First-principles data

r2SCAN meta-GGA predicts that orthorhombic Tb11Ni4In9 in #65 has a shear elastic modulus of 38 GPa and an E-modulus of 98 GPa.
r2SCAN meta-GGA gives trigonal LiGdZn2Ge2 in #164 a calculated density of 6.84 g/cm³, a formation energy ΔEcp relative to the most competing phases of -20 meV per atom, an energy of cohesion of 3.26 eV per atom and a DOS at EF of 0.13 per eV per atom.